{"formula": "gas-phase dissociative ionization e⁻ + As(iPr)3 → As(iPr)2 + iPr⁺ + 2 e⁻", "xc": "PBE0-D3(BJ)//ωB97X-D3(BJ)", "remark": "not checked against measurements", "0 K thermochemical threshold energy [eV]": 9.69}